When a (100)-oriented eta-Ti3Cr3O surface (NM calculation) is calculated with PBEsol, the E_surf is 3.01 J/m2.
We ran r²SCAN+rVV10 on NaTa7Ge7Sb7 (P4/nmm) and found that its average volume per atom is 19.6 Å3/atom.
We ran r²SCAN+U on triclinic Gd7Cu16ZnO32 (P1, no. 1) and found that its average volume per atom is 11.0 Å3/atom.
When triclinic CsSnSe2S (P-1, no. 2) is calculated with r²SCAN+rVV10, the heat of formation is -0.85 eV atom⁻¹.
When orthorhombic Ni5Ga4As2 (Immm, no. 71) is calculated with r2SCAN, the average volume per atom is 15.0 Å3/atom.
We ran r2SCAN on tetragonal ordered Rb0.25K0.25Li0.5MnAs (P4/nmm, no. 129) and found that its calculated min. direct gap is 1.26 eV.
When tetragonal ZnInS2Cl (P-4, no. 81) is calculated with HSE06, the heat of formation is -0.93 eV atom⁻¹.
We ran r2SCAN on hexagonal Hf3Tl2B4 (P-6m2, no. 187) and found that its theoretical density is 12.58 g/cc, its energy above the lowest-energy combination of other phases is 57 meV per atom, its cohesion energy is 6.00 eV atom⁻¹ and its total DOS at the Fermi energy is 0.41 per eV per atom.
When tetragonal PtThTe (P4/nmm, no. 129) (elements: metals) is calculated with r²SCAN+rVV10, the lowest antisite pair formation energy is 1.93 eV.
We ran HSE06 on triclinic In2SiO5 (P-1, no. 2) and found that its heat of formation is -2.10 eV atom⁻¹.
When a (11-20)-oriented rhombohedral Fe4Ni5Al10 surface (R-3m, no. 166) is calculated with r2SCAN, the vacuum work function is 4.76 eV.
When trigonal Hf3Hg2B5 (P-3m1, no. 164) is calculated with r2SCAN, the magnetic moment per atom is 0.00 μB/atom.